DFT results

compound & space group & theory & remark & result & observed \\
\hline
B6P(01-12) (R-3m)/Si(110) (Fd-3m) interface & - & r2SCAN+rVV10 & - & interfacial work of separation 3.25 J/m^2; shortest interatomic distance across the interface 2.00 Å; interface dipole potential step ΔV -0.465 eV & - \\
Mg(0001) on a C-terminated ζ-Fe2N-structured W2C(110) substrate & - & r2SCAN+rVV10 & - & interfacial work of separation 2.38 J/m^2; work of adhesion (lesser of the work of separation and twice the metal surface energy) 1.33 J/m^2; contact angle θ 0 °; interlayer distance at the interface 1.77 Å & - \\
Cmcm FeAl6(001) on P63/mmc MoS2(0001) & - & r2SCAN+rVV10 with HSE06 band edges & this method failed a lab check: a barrier's change between two metals on one substrate & n-SBH 0.414 eV; p-SBH 1.03 eV & - \\
junction between β-(AlxGa1−x)2O3 (x = 0.125) and β-Ga2O3 on a (001) β-Al0.25Ga1.75O3 substrate & - & a dielectric-dependent hybrid + SOC & this method failed a lab check: barrier for holes & valence band step from β-Ga2O3 to β-Al0.25Ga1.75O3 -0.0134 eV & - \\
wurtzite-derived Mg2SbN3 & Cmc21 & G0W0 with spin-orbit coupling & - & theoretical band gap 3.09 eV & - \\
monolayer MoxW1−xS2 (x = 0.25) stacked on monolayer WTeS & - & r2SCAN+rVV10 & - & interlayer binding energy 18.0 meV/Å²; van der Waals gap 3.39 Å; potential step due to the interface dipole -0.0329 eV & - \\
BL Ta2Se3 & - & r2SCAN+rVV10 & - & normal stiffness per unit area 63.4 GPa/nm; shear stiffness 14.6 GPa/nm; gap between the layers' outermost nuclei 2.08 Å & - \\
KH(100) (Fm-3m)/GaAs(100) (F-43m) interface & - & r2SCAN+rVV10 & - & interfacial work of separation 0.721 J/m^2; shortest interatomic distance across the interface 1.76 Å; interface dipole potential step ΔV -2.51 eV & - \\
PtO2(010) (Pnnm) grown on BN(110) (F-43m) & - & r2SCAN+rVV10 with HSE06 band edges & - & valence band step from BN to PtO2 0.391 eV; conduction band step from BN to PtO2 -3.29 eV & - \\
P63/mmc Ti2AlC(0001) on F-43m CuI(110) & - & r2SCAN+rVV10 & this method failed a lab check: work of separation & interfacial work of separation 2.11 J/m^2 & - \\
CoCr on amorphous HfSiO4 & - & r2SCAN with HSE06 band edges & a learned potential made the glass; doubtful & p-SBH 4.50 eV & - \\
Ti(0001) (P6_3/mmc)/La2O3(0001) (P-3m1) interface & - & r2SCAN+rVV10 & this method failed a lab check: work of separation & interfacial work of separation 2.12 J/m^2 & - \\
Hf3Te2(001) (I4/mmm)/HfS2(0001) (P-3m1) interface & - & r2SCAN+rVV10 & this method failed a lab check: work of separation & interfacial work of separation 0.324 J/m^2 & - \\
Pb/AlGaSb2(110) metal-semiconductor junction & - & r2SCAN & - & γ_int 0.488 J/m^2 & - \\
RuAl(110) (Pm-3m)/AlO2H(100) (Pnma) interface, fit 2 & - & r2SCAN+rVV10 & this method failed a lab check: work of separation & interfacial work of separation 0.485 J/m^2 & - \\
Fm-3m NiSi2(111) on Fd-3m Si(111) & - & r2SCAN+rVV10 with HSE06 band edges & this method failed a lab check: a barrier's change between two metals on one substrate & n-SBH 0.583 eV; p-SBH 0.533 eV & NiSi2 on Si: Schottky barrier for electrons = 0.66 eV (approximate, films with mixed A and B orientations), Schottky barrier for holes = 0.33 eV (single crystal, film, (111) face, epitaxial, 7-fold type B interface) \\